amorphous C55B40H5 at 2.944 g/cm³ by r2SCAN+rVV10 (remark: a learned potential made the glass; the glass is under strong stress; this method failed its lab check; its conductivities tend to be low) => Allen-Feldman thermal conductivity (100 K) 0.450 W/(m K), Allen-Feldman thermal conductivity (150 K) 0.873 W/(m K), Allen-Feldman thermal conductivity (200 K) 1.30 W/(m K), Allen-Feldman thermal conductivity (250 K) 1.68 W/(m K), Allen-Feldman thermal conductivity (400 K) 2.46 W/(m K), Allen-Feldman thermal conductivity (500 K) 2.76 W/(m K)
a-La2O3-SiO2-Ta2O5 (40.8 mol% La2O3 and 13.1 mol% Ta2O5, balance SiO2) by r2SCAN+rVV10 (remark: a learned potential made the glass; this method failed its lab check; its conductivities tend to be low) => Allen-Feldman thermal conductivity (100 K) 0.347 W/(m K), Allen-Feldman thermal conductivity (150 K) 0.452 W/(m K), Allen-Feldman thermal conductivity (200 K) 0.525 W/(m K), Allen-Feldman thermal conductivity (250 K) 0.576 W/(m K), Allen-Feldman thermal conductivity (400 K) 0.657 W/(m K), Allen-Feldman thermal conductivity (500 K) 0.683 W/(m K)